Calculated properties

With r²SCAN with a full core hole, we obtain for an O atom (of a hydroxyl; neighbours Ga at 2.08 Å (which has 5 O), Ga at 2.13 Å (5 O), In at 2.20 Å (6 O); H at 1.000 Å; 1.0 Å from the defect) at interstitial H (charge +1; as a hydroxyl; nearest metals In at 2.5 Å, In at 2.5 Å, In at 2.7 Å, Ga at 2.7 Å and Ga at 2.7 Å) in amorphous indium-gallium oxide (1:2 In:Ga) (spectral broadening 1 eV, measured ZnO peak used as the energy calibration standard) (remark: not checked against measurements; a learned potential made the glass) a maximum cross-section σ_max of the 1st of 2 O K-edge absorption peaks of 0.96 Mb and an O K-edge XAS peak cross-section (peak 2 of 2) of 1.50 Mb.

With rev-vdW-DF2, we obtain for direct dissociation of CF* to adsorbed C and adsorbed F over Rh(100) (remark: not checked against measurements) a ΔE of reaction with adsorbates at infinite separation of -0.42 eV.

With PBEsol (partly with r²SCAN force constants) + T-matrix and Boltzmann transport, we obtain for the point defect Ag_Al in wurtzite aluminium nitride (300 K, defect conc. 1E20/cm3, q = +1, 3 unpaired e⁻, relaxation-time approx., excl. free-carrier scattering) (remark: the same calculation in r2SCAN missed its lab check on dopants that give free carriers; the defect's scattering is probably a little low; leaves out scattering by the defect's spin or reorientation; from a small supercell, whose images affect the defect strongly) a phonon frequency at 50% cumulative lattice thermal conductivity of 5.8 THz and a Λph at 50% cumulative κph of 64 nm.

With rev-vdW-DF2, we obtain for MoOCl4 on the Si-precovered (16.9 atoms nm⁻²), Si-terminated tetragonal MoSi2(112) surface (slab area 1.24 × 10⁻¹⁴ cm² per cell) (remark: the surface itself rearranges; the layer rearranges into a lower form than its reference; the layer has a lower arrangement that the search missed) an internal Mo-O bond length of the adsorbate of 2.34 Å.

Calculations on Ir_Ni in NiSi(010) (Ni/Si-terminated, site depth 0.1 Å) (lattice parameters b < a < c) with BEEF-vdW on rescaled rev-vdW-DF2 geometries (remark: the same calculation in rev-vdW-DF2 missed its lab check on pure metals) yield an energy to replace one nickel atom with iridium, using solid iridium and ferromagnetic solid nickel as reservoirs of -0.11 eV and an energy of the impurity at this site relative to the same kind of site 5.0 Å deep (negative means more stable here) of 0.24 eV.

Calculations on an O vacancy holding one H (charge -1; with two electrons trapped on metals) in amorphous In-Ga-Zn-O (In:Ga:Zn = 1:3:2) with r2SCAN (remark: not checked against measurements; a learned potential made the glass; with the core hole its sign may differ; some sites may ionize in a larger cell; some sites aren't minima in HSE06; some sites include a lasting rearrangement of the glass; most sites are probably less stable than at charge +1) yield a 1σ scatter of initial-state O 1s core-level binding-energy shifts over 26 sites, each averaged over the O within 4 Å of the defect, with respect to the same atoms in the defect-free structure of 0.10 eV.

Calculations on the point defect Pt_Y in YAl3N4 (yttrium aluminum nitride) (#8) (chemically ordered alloy) with r²SCAN with HSE06 band edges yield a lowest value of q among the stable charge states of -2 e.

With HSE06, we obtain for an O vacancy near the interfaces of ZrO2 over SiO2 on Si(001) (interface 3, second contact of SiO2 with ZrO2, 0.1 Å into a-SiO2, site coordinated by 3 Zr) (remark: one site in one model; this method missed its lab check) a vertical (Franck–Condon) transition level from charge state +1 to 0, above EV of Si of 1.28 eV, an E_relax after vertical transition (+1 → 0) of 0.86 eV and a total mass-weighted displacement, +1/0 of 3.2 amu^½ Å.

Calculations on anatase TiO2 with 1 Er for Ti and 1 Ta for Ti in 16 formula units (lowest arrangement found, stress-free, space group P1) with r²SCAN+rVV10 (remark: not checked against measurements) yield a shortest unit-cell edge of 3.804 Å, a middle value of the three lattice constants of 3.805 Å, a length of the longest cell axis of 9.707 Å, a cell volume per formula unit of 35.12 Å³ and a largest atomic shift from an ideal position of 0.23 Å.

Calculations on C2H4 on clean Ti(0001) (molecularly adsorbed at 0.84 per nm²) with r²SCAN+rVV10 (remark: the slab's magnetism is unchecked; the slab's magnetism is probably much exaggerated; at best metastable, as a reacted form is lower in r2SCAN+rVV10) yield a ΔΦ of -0.27 eV and an absolute Hirshfeld spin moment of the adsorbate of 0.26 μ_B.

Calculations on one H2 molecule in hydrogenated a-Si containing 10 atomic percent hydrogen (represented by H12Si108) (at one cell's bottleneck, in a ring of 13 Si atoms, centred 1.4 Å from the nearest atom of the undisturbed glass, closest contact H to H 1.62 Å) with PBE0-D3(BJ) on r²SCAN+rVV10 geometries (remark: not checked against measurements; a learned potential made the glass; for the intact gas, which may also react with the glass) yield a gas permeation barrier, taken as the maximum insertion energy along the easiest path through the glass with respect to the free gas of 0.71 eV and an ETS − E_min for diffusion (TS: highest point of the easiest path through the glass, min: lowest-energy site) of 0.78 eV.

Calculations on the bimolecular gas-phase exchange Co(CH2CHCH2)(CO)3 + TiCl4 → CoCl(CO)3 + Ti(CH2CHCH2)Cl3 with r²SCAN-D4//ωB97X-D3(BJ) (remark: not checked against measurements) yield an enthalpy of the transition state at 298 K relative to the separated reactants for step 1 of 2 on the triplet pathway of 138.9 kJ/mol.